First-principles data

Formula  Symmetry  Theory  Remark  Formation energy from the elements [eV per atom]
Pd2 Ti3 Zn1  P4mm  r2SCAN+D3(BJ)  -  -0.48
As1 P1 S4 Sb4  Cm  HSE06+D3(BJ)  -  -0.27
TiNbNi2Zn2  P-3m1  DFT (PBEsol)  -  -0.31
C1 Co1 Mg1 Ni2  P4/mmm  r2SCAN meta-GGA  -  -0.08
Hf2 Nb1 Sb1  P4/mmm  rVV10  -  -0.26
Au1 I7 Pb1 Sn1  P1  MS2  doubtful: it includes the strain energy of another functional's geometry  -0.47
Bi1 O5 Ta1  P4/n  HSE06 hybrid DFT  -  -1.66
Ga1 N1 V3  Cmcm  DFT (PBEsol)  -  -0.79
half-Heusler MgAuSn  F-43m  DFT (PBEsol)  -  -0.49
Ba1 Fe1 P2 Rh1  I4̄m2  r2SCAN meta-GGA  -  -0.92
V2RhC  P63/mmc  DFT-LDA  -  -0.53
Ca1 Y3  P4/mmm  DFT (PBEsol)  -  0.07